Simulation summary

With GFN1-xTB (tight binding), we obtain for In2PAs (P-4m2, No. 115) a shear modulus (Hill average) of 19.07 GPa, a Young's modulus (Hill average) of 51.74 GPa, an elastic constant C11 of 90.74 GPa, an elastic constant C12 of 38.96 GPa, an elastic constant C13 of 51.27 GPa and an elastic constant C33 of 77.40 GPa.